First-principles data

We ran r2SCAN+rVV10 on Nb2SeS2 (P-3m1) and found that its density is 5.56 g/cm³, its energy above competing phases is 247 meV/atom, its cohesive energy is 5.49 eV/atom and its states at Fermi level is 0.35 per eV per atom. We ran r2SCAN+rVV10 on CoGaNbS₅ (P-3m1) and found that its density is 4.38 g/cm³, its cohesive energy is 4.61 eV/atom and its states at Fermi level is 0.302 per eV per atom.